{"formula": "Pt3Al", "sg": "P4/mbm", "xc": "HSE03", "DOS within ~0.4 eV of E_F [states/eV per atom]": 0.437}
{"formula": "211 MAX phase Nb2AlC", "case": "Cd incorporated on the Al sublattice (CdAl), 1 in 8", "xc": "hybrid DFT (HSE06)", "remark": "doubtful: it includes the strain energy of another functional's geometry", "energy of substitution [eV]": 1.2}
{"formula": "Cd3HgS2Se2", "sg": "R3m", "case": "(11-20) face, 10.5 Å film", "xc": "DFT (PBEsol)", "EA [eV]": 4.6}
{"formula": "YSc2Al", "sg": "P4mm", "case": "(110) surface, 4.7 Å film", "xc": "BEEF-vdW", "WF [eV]": 3.3}
{"formula": "TiNbWRu", "sg": "Pmmm", "case": "neutral Ru on the W site (RuW), 32-atom cell, from the pure elements", "xc": "PET-OMat-S (machine-learned potential)", "formation enthalpy [eV]": -1.1}
{"formula": "ordered Cd0.6Hg0.4Se", "sg": "R3m", "case": "(11-20) face, 4.3 Å film", "xc": "hybrid DFT (HSE06)", "theoretical direct gap E_g,dir [eV]": 2.341}
{"formula": "AgAlTeSe", "sg": "I212121", "xc": "hybrid DFT (HSE06)", "mean separation ⟨d⟩ between tellurium and its 4 closest neighbors [angstrom]": 2.708}
{"formula": "WMoSSe3", "case": "In substituting for W in a sheet, 1 in 6", "xc": "MS0", "highest spin moment of any atom [μB]": 0.521}
{"formula": "MgCu2SiS2Se2", "sg": "Fmm2", "case": "(110) face, 5.5 Å film", "xc": "DFT (r2SCAN)", "mean distance to the closest neighbouring atom [angstrom]": 2.225, "slab thickness d between the centres of the outermost atoms [angstrom]": 6.817, "shortest interatomic distance [angstrom]": 2.066}
{"formula": "ZrW2Cr2MoN6", "sg": "P312", "xc": "MACE-MPA-0 (machine-learned potential)", "Hill shear modulus [GPa]": 107.8, "polycrystalline Young's modulus (Hill) [GPa]": 289.1, "elastic tensor component C11 [GPa]": 426.4, "elastic tensor component C12 [GPa]": 198.8, "elastic tensor component C13 [GPa]": 217.3, "elastic tensor component C33 [GPa]": 665.1}
{"formula": "Pd2Si", "sg": "P31m", "case": "W incorporated on the Pd sublattice (WPd) (4-fold site), 1 in 18", "xc": "DFT (r2SCAN)", "energy of substitution [eV]": 3.1}
{"formula": "Na2AcYSe4", "sg": "P2/m", "case": "neutral Se vacancy (VSe) (next to 2 Ac, 3 Na and 1 Y), 32-atom cell", "xc": "r2SCAN0", "theoretical largest eigenvalue gap in the neighborhood of the Fermi level [eV]": 2.058, "theoretical ε(lowest unoccupied) − ε(highest occupied) [eV]": 1.380, "net spin magnetic moment per cell [μB]": 0.000, "highest spin moment of any atom [μB]": 0.137}